DFT results

At the r2SCAN+rVV10 level, the reaction Hf(Me2amd)2* + F* + H(Me2amd)(g) → Hf(Me2amd)3* + HF(g) (Me2amd = N,N'-dimethylacetamidinate) at a top Hf atom (originally bonded to 5 F and 1 O) on amorphous HfO2 with 6.7 F per nm² (1.19 nm² cell) (remark: not checked against measurements; a state may be metastable; crowded by its periodic images; one patch of a glass that a learned potential made; the surface is metastable, as it has a lower form) shows a ΔE_rxn for the ligand-uptake step of 0.16 eV.
At the HSE06-D3(BJ)//r2SCAN+rVV10 level, the reaction Zr(py)* + pyridine(g) → Zr(py)2* (py = pyridine) at a top Zr atom (originally bonded to already come out onto the surface, 6.4 Å from its site, and has 6 F) on fluorinated monoclinic ZrO2(-111), with 18.0 F per nm² (in a rebuilt form of the surface, 1.33 nm² cell) (remark: not checked against measurements; crowded by its periodic images; includes a rearrangement of the surface; the surface has many rebuilt forms, and lower ones may exist; the surface is metastable, as it has a lower form) shows a ΔE_rxn for the ligand-uptake step of -1.70 eV.
At the HSE06-D3(BJ)//r2SCAN+rVV10 level, the reaction Ni* + Cl* + Hhfac(g) → Ni(hfac)* + HCl(g) at a top Ni atom (originally bonded to 5 Cl) on (10-14)-oriented NiCl2 surface (surface unit cell of 1.44 nm²) (remark: not checked against measurements) shows a ΔE_rxn for the ligand-uptake step of 0.54 eV.
At the HSE06-D3(BJ)//r2SCAN+rVV10 level, the reaction Zr* + F* + HCl(g) → ZrCl* + HF(g) at a top Zr atom (originally bonded to 6 F) on β-ZrF4(-111) (1.80 nm² cell) (remark: not checked against measurements) shows a ΔE_rxn for the ligand-uptake step of 0.19 eV.
According to r2SCAN+rVV10, the reaction Hf(PMe3)* + PMe3(g) → Hf(PMe3)2* at the added Hf atom (originally bonded to 6 F) on HfF4(100) with one added HfF4 unit (1.52 nm² cell) (remark: not checked against measurements; a state may be metastable) has a ΔE_rxn for the ligand-uptake step of -1.21 eV.
According to rev-vdW-DF2//r2SCAN+rVV10, the reaction Al(OCH3)2* + F* + CH3OH(g) → Al(OCH3)3* + HF(g) at a top Al atom (originally bonded to 2 O and 2 F) on am-Al2O3 with 7.2 F per nm² of surface (surface unit cell of 1.11 nm²) (remark: not checked against measurements; a state may be metastable; one patch of a glass that a learned potential made; the surface is metastable, as it has a lower form) has a ΔE_rxn for the ligand-uptake step of 0.83 eV.
At the rev-vdW-DF2//r2SCAN+rVV10 level, the reaction Al* + F* + SiCl4(g) → AlCl* + SiFCl3(g) at the added Al atom (originally bonded to 5 F) on AlF3/α-AlF3(01-12) with one AlF3 unit added (surface unit cell of 1.92 nm²) (remark: not checked against measurements) shows a ΔE_rxn for the ligand-uptake step of -0.16 eV.
According to r2SCAN+rVV10, the reaction In* + F* + CH4(g) → In(CH3)* + HF(g) at a top In atom (originally bonded to 3 O and 3 F) on fluorinated (111) surface of cubic bixbyite In2O3, 3.4 F atoms/nm² (surface unit cell of 1.78 nm²) (remark: not checked against measurements; a state may be metastable) has a ΔE_rxn for the ligand-uptake step of 2.09 eV.
According to RPBE//r2SCAN+rVV10, the reaction Ti(OCH3)* + CH3OH(g) → Ti(OCH3)2* + H* (on O) at a top Ti atom (originally bonded to 5 O) on pristine anatase TiO2(101) (surface unit cell of 1.55 nm²) (remark: not checked against measurements) has a ΔE_rxn for the ligand-uptake step of -0.43 eV.